Calculated properties

crystal & space group & system & functional & remark & result \\
\hline
orthorhombic SnPbZrTiO6 & #44 & - & PBEsol & - & mean atomic volume 13 Å³ per atom \\
orthorhombic CaCl2 & #58 & - & PBEsol & doubtful: the cell is unstable against strain in DFT & modulus of rigidity (Hill average) 12.36 GPa; Young's modulus (Voigt–Reuss–Hill average) 31.15 GPa; νH 0.260; longitudinal sound speed in the polycrystalline material 4.118 km s⁻¹; S-wave velocity of the polycrystalline material 2.345 km s⁻¹; Debye temperature (elastic) 257.6 K \\
trigonal CuGaSSe & #156 & -1% biaxial strain in the (11-20) plane & PBE & - & out-of-plane strain normal to (11-20) 1.096 % \\
NaLiTa2O6 & R32 & - & PBE & - & density 7.038 g/cm3; mean nearest-neighbour distance 2.034 angstrom; a-axis length 5.390 angstrom; c 13.72 angstrom; mean Na-site bond distance (CN = 12) 2.759 angstrom \\
monoclinic CsK7Fe2O6 & #12 & - & PBE+U & - & net spin moment 0.5 Bohr magnetons per atom \\
NiAl2 & C2/m & -0.75% biaxial strain in the (001) plane & EAM (force field) & - & mean atomic volume 13 Å³ per atom \\
cubic Pb2BiTaO6 & #225 & - & r2SCAN & - & direction-averaged hole mass mh (harmonic mean) 0.334 m₀ \\
HgGaSe2 & - & free-standing 2D crystal & PBEsol & - & near-Fermi-level density of states (DOS, window half-width ≈ 0.2 eV) 0.576 states/eV per atom \\